DFT results

PtNi2Sn4 (R-3m) / PBEsol / formation energy from the elements -0.37 eV per atom
MoP (Pnma) / HSE06 / formation energy from the elements -0.64 eV per atom
NiC2N2S2 (C2/m) / BEEF-vdW / formation energy from the elements 0.13 eV per atom [measured: formation enthalpy 22.8 kcal/mol (298 K)]
Cs4IrS3O (P1) / HSE06 (remark: not the ground state; doubtful: it includes the strain energy of another functional's geometry) / formation energy from the elements -0.89 eV per atom
TaNb3P4 (Cm) / PBEsol / formation energy from the elements -1.08 eV per atom
Be2Sn2PAs3 (C2) / MACE-MPA-0 (machine-learned potential) / formation energy from the elements -0.20 eV per atom
SnPb5SeTe5 (Pm) / HSE06 / formation energy from the elements -0.45 eV per atom
HfZr2STe5 (Cm), 2D form, number of layers: 1 / r2SCAN+D3(BJ) / formation energy from the elements -1.07 eV per atom